First-principles data

KAu(SO4)2 in P-1, Au-197 Moessbauer spectrometry by DFT (r2SCAN) => nuclear quadrupole splitting of Au 0.69 mm/s, electric field gradient (EFG) Vzz at gold nuclei 6.29 ×10²¹ V/m², gold electric field gradient (EFG) asymmetry parameter 0.40
Ti4IrSb2 in I4/mcm, Ir-193 Moessbauer spectrometry by DFT (r2SCAN) => nuclear quadrupole splitting of Ir -2.45 mm/s, electric field gradient (EFG) Vzz at iridium nuclei -15.9 ×10²¹ V/m², iridium electric field gradient (EFG) asymmetry parameter 0.00